Simulation summary

cubic Cu2HoIn (Fm-3m), (110) surface plane, 9.2 Å slab by MACE-MPA-0 (machine-learned potential) => specific surface energy 1.09 J/m²
Ta2NbW3 (Cmmm) by PBEsol => near-Fermi-level density of states (DOS, window half-width ≈ 0.4 eV) 0.724 states/eV per atom, Voigt–Reuss–Hill shear modulus 80.46 GPa, VRH-averaged elastic modulus E 218.7 GPa, VRH Poisson's ratio 0.359, polycrystalline longitudinal elastic wave velocity vl 4.657 km/s, transverse sound velocity vt of the polycrystalline aggregate 2.182 km/s